Simulation summary

ZnInGaO4 (R3m), Sn on Zn's site; r2SCAN with HSE06 band edges (remark: further charges may be stable); transition level above valence band (+1/0): 2.98 eV
rhombohedral LaAlO<sub>3</sub> (R-3c, no. 167), V<sub>O</sub>-V<sub>Al</sub> associate; HSE06 (remark: the host may rearrange around v_Al–v_O(+1); a level of v_Al–v_O may be missing); transition level above valence band (+1/-1): 1.05 eV; transition level below conduction band (+1/-1): 4.41 eV